Calculated properties

NaSrGeNbO$_6$ in F-43m | MACE-MPA-0 (machine-learned potential) | arithmetic mean of the Voigt and Reuss shear moduli 107.6 GPa | E$_{VRH}$ 267.5 GPa | elastic constant C$_{11}$ 318.2 GPa | elastic constant C$_{12}$ 100.5 GPa | elastic constant C$_{44}$ 106.8 GPa | VRH Poisson's ratio 0.242
Sr$_2$LuBiO$_6$ in C2/m | DFT-r2SCAN | arithmetic mean of the Voigt and Reuss shear moduli 66.93 GPa | E$_{VRH}$ 172.2 GPa | VRH Poisson's ratio 0.287 | longitudinal wave velocity of the polycrystalline aggregate 5.494 km s⁻¹ | transverse wave speed c$_T$ in a polycrystalline solid 3.004 km s⁻¹
Ne in Fm-3m | HSE06+D3 (remark: doubtful: the pseudopotential, basis or grid may have caused an error) | arithmetic mean of the Voigt and Reuss shear moduli 2.28 GPa | E$_{VRH}$ 5.92 GPa | elastic constant C$_{11}$ 6.73 GPa | elastic constant C$_{12}$ 3.92 GPa | elastic constant C$_{44}$ 3.16 GPa
ZrMnIrSn in F-43m, in the unit cell of TiMnIrSn | DFT-PBEsol (remark: doubtful) | arithmetic mean of the Voigt and Reuss shear moduli 127.0 GPa | E$_{VRH}$ 334.2 GPa | elastic constant C$_{11}$ 452.0 GPa | elastic constant C$_{12}$ 228.6 GPa | elastic constant C$_{44}$ 138.3 GPa | VRH Poisson's ratio 0.316
Cd$_2$Si$_2$PAs$_3$ in P1, 58% unlike-species pairs, P1 ordering | PET-OMat-S (machine-learned potential) | arithmetic mean of the Voigt and Reuss shear moduli 24.82 GPa | E$_{VRH}$ 64.96 GPa | maximum phonon frequency at Γ (simulation cell) 449.3 cm-1 | relative energy vs. C2 ordering 88.38 meV atom⁻¹ | VRH Poisson's ratio 0.309 | longitudinal wave velocity of the polycrystalline aggregate 4.436 km s⁻¹
Pt$_3$Rh$_2$Al in Cmmm | SevenNet-0 (machine-learned potential) | arithmetic mean of the Voigt and Reuss shear moduli 46.66 GPa | E$_{VRH}$ 129.1 GPa | VRH Poisson's ratio 0.384 | longitudinal wave velocity of the polycrystalline aggregate 4.013 km s⁻¹ | transverse wave speed c$_T$ in a polycrystalline solid 1.744 km s⁻¹ | Θ$_D$ (elastic) 239.1 K
HfVNi$_4$ in Pmmn | PET-OMat-S (machine-learned potential) | arithmetic mean of the Voigt and Reuss shear moduli 59.31 GPa | E$_{VRH}$ 159.7 GPa | VRH Poisson's ratio 0.346 | longitudinal wave velocity of the polycrystalline aggregate 5.026 km s⁻¹ | transverse wave speed c$_T$ in a polycrystalline solid 2.436 km s⁻¹ | Θ$_D$ (elastic) 347.9 K
Ga2SnSi3O11 in P1 | MACE-MPA-0+D3(BJ) (machine-learned potential) | arithmetic mean of the Voigt and Reuss shear moduli 27.92 GPa | E$_{VRH}$ 70.52 GPa | VRH Poisson's ratio 0.263
Sc$_3$ZrPt$_2$ in P4/mmm | MACE-MPA-0 (machine-learned potential) | arithmetic mean of the Voigt and Reuss shear moduli 37.63 GPa | E$_{VRH}$ 100.1 GPa | elastic constant C$_{11}$ 144.8 GPa | elastic constant C$_{12}$ 76.22 GPa | elastic constant C$_{13}$ 83.60 GPa | elastic constant C$_{33}$ 112.3 GPa
InAl$_2$Ga$_2$Sb$_5$ in P1 | PET-OMat-S (machine-learned potential) | arithmetic mean of the Voigt and Reuss shear moduli 25.01 GPa | E$_{VRH}$ 62.92 GPa | maximum phonon frequency at Γ (simulation cell) 301.9 cm-1 | relative energy vs. Imm2 ordering -0.122 meV atom⁻¹ | VRH Poisson's ratio 0.258 | Vickers hardness (empirical model) 3.776 GPa
BaSrS2O8 in P-3m1 | SevenNet-0 (machine-learned potential) | arithmetic mean of the Voigt and Reuss shear moduli 18.51 GPa | E$_{VRH}$ 49.14 GPa | elastic constant C$_{11}$ 73.89 GPa | elastic constant C$_{12}$ 36.94 GPa | elastic constant C$_{13}$ 33.26 GPa | elastic constant C$_{33}$ 71.75 GPa
K$_2$TlBr$_3$ in Immm | vdW-DF2 | arithmetic mean of the Voigt and Reuss shear moduli 7.97 GPa | E$_{VRH}$ 20.83 GPa | VRH Poisson's ratio 0.307 | longitudinal wave velocity of the polycrystalline aggregate 2.772 km s⁻¹ | transverse wave speed c$_T$ in a polycrystalline solid 1.461 km s⁻¹
Fe8GaGe2 in Immm | PET-OMat-S (machine-learned potential) (remark: doubtful: it relaxed to a cell whose proportions differ from the given one's by over 8%) | arithmetic mean of the Voigt and Reuss shear moduli 42.23 GPa | E$_{VRH}$ 113.3 GPa | VRH Poisson's ratio 0.341 | longitudinal wave velocity of the polycrystalline aggregate 4.726 km s⁻¹ | transverse wave speed c$_T$ in a polycrystalline solid 2.320 km s⁻¹ | Θ$_D$ (elastic) 332.2 K
Ag$_3$Cu$_3$Al in R3m | SevenNet-l3i5 (machine-learned potential) | arithmetic mean of the Voigt and Reuss shear moduli 29.15 GPa | E$_{VRH}$ 79.85 GPa | elastic constant C$_{11}$ 147.6 GPa | elastic constant C$_{12}$ 82.52 GPa | elastic constant C$_{13}$ 74.88 GPa | elastic constant C$_{33}$ 159.0 GPa
BaHfSb$_2$O$_8$ in C2/m | MACE-MPA-0 (machine-learned potential) | arithmetic mean of the Voigt and Reuss shear moduli 24.12 GPa | E$_{VRH}$ 60.47 GPa | VRH Poisson's ratio 0.254 | longitudinal wave velocity of the polycrystalline aggregate 3.740 km s⁻¹ | transverse wave speed c$_T$ in a polycrystalline solid 2.149 km s⁻¹ | Θ$_D$ (elastic) 270.1 K
Ta$_2$Mo$_2$AgCu$_3$ in P4mm | PET-OMat-S (machine-learned potential) | arithmetic mean of the Voigt and Reuss shear moduli 51.82 GPa | E$_{VRH}$ 140.3 GPa | elastic constant C$_{11}$ 217.3 GPa | elastic constant C$_{12}$ 177.2 GPa | elastic constant C$_{13}$ 97.10 GPa | elastic constant C$_{33}$ 262.5 GPa